## amorphous InGaZnO4 of low density (4.75 g/cm³), H atom (neighbours Ga at 1.65 Å (which has 3 O), Zn at 1.88 Å (3 O), Zn at 2.14 Å (3 O); nearest O at 2.78 and 2.82 Å) at an O vacancy holding one H (charge +1; as H on metal; the missing O was bonded to 1 Ga and 3 Zn; nearest metals Ga at 1.7 Å, Zn at 2.0 Å, Zn at 2.3 Å, Zn at 2.6 Å and Ga at 3.8 Å)
r²SCAN results
remark: such values missed their lab check, which had only other elements; a learned potential made the glass
²H QCC (C_Q): 0.057 MHz
EFG asymmetry parameter η: 0.51

## amorphous InGaZnO_x (In/Ga/Zn molar ratio 3/1/2), H atom (neighbours Zn at 1.63 Å (which has 3 O), In at 2.10 Å (5 O); nearest O at 2.54 and 2.57 Å) at interstitial H (charge -1; as H on metal; nearest metals Zn at 1.6 Å, In at 2.1 Å, Zn at 2.6 Å, Zn at 2.7 Å and Zn at 3.1 Å)
LAK on r²SCAN geometries results
remark: such values missed their lab check, which had only other elements; a learned potential made the glass; usually not the lowest form at this charge
²H QCC (C_Q): 0.058 MHz
EFG asymmetry parameter η: 0.27